* Ge(100)-(2×1), with one H on each dimer atom, reaction Ge-H* + Ti(OiPr)4 → Ge-OiPr* + TiH(OiPr)3 (ligand's swap with surface hydrogen), 1.28 nm² cell: r2SCAN+rVV10 d(Ge-O) of the new bond, product 1.79 angstrom